Simulation summary

hybrid DFT (HSE06) gives the Cl_O defect in amorphous InGaZnO₄ (Fermi level at the conduction band edge, reference states ½Cl₂ and ½O₂, oxygen site with original nearest neighbors Ga (1.83 Å) and Zn (1.93, 1.96 Å)) (remark: a learned potential made the glass; not checked against measurements; one site in one model; includes a lasting rearrangement of the glass) an E^f (q = -1) of 3.24 eV.

PBEsol ΔSCF on r2SCAN+rVV10 geometries predicts that a surface O atom (bonded to Si, and to Ge of the adsorbate; 0.1 Å below the adsorbate-free surface's top heavy atom) beside the adsorbed product of the step Ge-O-H* + Hf(NMe2)4 → Ge-O-Hf(NMe2)3* + HNMe2 (earlier: GeCl4 binds at O-H and loses Cl as HCl, then H2O replaces the grafted group's Cl with OH, releasing HCl (three times)) on α-cristobalite SiO₂(101) surface with 4.9 single silanol groups per nm² (coverage 0.61 × 10¹⁴ cm⁻²) (remark: its lab check passed, but had no case like this; the product may have lower forms) has an O 1s BE (vs. E_vac of the adsorbate-free surface, one-point calibration to experiment) of 537.35 eV and a binding energy offset of the oxygen 1s photoemission peak from the substrate's own peak of -0.59 eV.